Simulation summary

* amorphous SiO2 with 4.1 OH per nm², reaction O-H* + Ru(EtCp)2 → O-Ru(EtCp)* + EtCpH (Ru(EtCp)2 = bis(ethylcyclopentadienyl)ruthenium) at a full inhibitor layer of (3-aminopropyl)triethoxysilane (bound by APTES + H* → SiC7H18NO2* + C2H6O; 1.4 per nm²), 1.45 nm² cell, gas at 10 Pa: transition-state theory on ωB97M-V//r2SCAN+rVV10 (remark: not checked against measurements; one patch of a glass that a learned potential made; the separated products may be too high; the slab has a lower form; with estimated vibrations) Arrhenius activation energy of desorption of the gaseous product (250 °C) 0.49 eV, log10 of the rate constant of desorption of the gaseous product in s⁻¹ (250 °C) 13.0
* amorphous Si3N4 surface with 4.3 NH2 nm⁻² and 4.3 NH nm⁻², reaction N-H* + SiMe3(NMe2) → N-SiMe3* + HNMe2 (SiMe3(NMe2) = (dimethylamino)trimethylsilane), 10 Pa gas pressure, 1.16 nm² cell: transition-state theory on HSE06-D3(BJ)//r2SCAN+rVV10 (remark: not checked against measurements; its edge-sharing tetrahedra may be unusually reactive; one patch of a glass that a learned potential made; the slab has a lower form) Arrhenius activation energy of desorption of the gaseous product (250 °C) 0.42 eV, log10 of the rate constant of desorption of the gaseous product in s⁻¹ (250 °C) 12.0
* non-crystalline HfO2 with 6.7 surface OH groups per square nanometer, reaction [C4H10O3P]H* + HfI4 → [C4H10O3P]HfI3* + HI at a full inhibitor layer of butylphosphonic acid (bound by BuPO3H2 + OH* → PC4H10O3* + H2O; 3.3 per nm²), 10 Pa gas pressure, 1.19 nm² cell: transition-state theory on optB88-vdW//r2SCAN+rVV10 (remark: not checked against measurements; one patch of a glass that a learned potential made; with estimated vibrations) Arrhenius activation energy of desorption of the gaseous product (250 °C) 0.51 eV, log10 of the rate constant of desorption of the gaseous product in s⁻¹ (250 °C) 10.5
* non-crystalline Al2O3 with 7.2 surface OH groups per square nanometer, reaction O-H* + HfCl4 → O-HfCl3* + HCl, 10 Pa gas pressure, 1.11 nm² cell: transition-state theory on optB88-vdW//r2SCAN+rVV10 (remark: not checked against measurements; one patch of a glass that a learned potential made; other bonds change too; the slab has a lower form) Arrhenius activation energy of desorption of the gaseous product (250 °C) 0.19 eV, log10 of the rate constant of desorption of the gaseous product in s⁻¹ (250 °C) 12.7